First-principles data

orthorhombic CaGa4S7 (Pmn21) by DFT-r2SCAN -> bulk modulus B 23.0 GPa
orthorhombic Ba2Ag (Pnma) by r²SCAN+rVV10 -> bulk modulus B 12.5 GPa
monoclinic CsLuW2O8 (P2/c) by DFT-r2SCAN -> bulk modulus B 36.1 GPa
BaBi4Ti4O15 (I4/mmm) by DFT-r2SCAN -> bulk modulus B 144 GPa
orthorhombic La3AgAu (Cmcm) by DFT-r2SCAN -> bulk modulus B 45.1 GPa
monoclinic La6CoPt2 (P21/c) by DFT-r2SCAN -> bulk modulus B 34.2 GPa
monoclinic La2B3C2 (P2/m) by DFT-r2SCAN -> bulk modulus B 73.4 GPa
LiMgPdSn-type VFeCoSi by DFT-r2SCAN -> bulk modulus B 242 GPa
monoclinic Cs2HfMo3O12 (C2/c) by DFT-r2SCAN -> bulk modulus B 21.1 GPa
tetragonal CH3NdO7S (P41) by r²SCAN+rVV10 -> bulk modulus B 45.6 GPa
orthorhombic CuGeF5 (Immm) by DFT-r2SCAN -> bulk modulus B 48.1 GPa
monoclinic SrHfGe2O7 (C2) by DFT-r2SCAN -> bulk modulus B 116 GPa